Computed values

r²SCAN on HSE06 geometries run on monoclinic HfO2 (space group P21/c), In on Hf's site next to interstitial Cu, charge +1, spin 1/2, about C1 symmetry, nucleus: Hf with 7 O at 2.04 to 2.25 Å, 3.78 Å from the atom with the most spin finished: net spin on the atom (in its Voronoi cell) = 0.003 electrons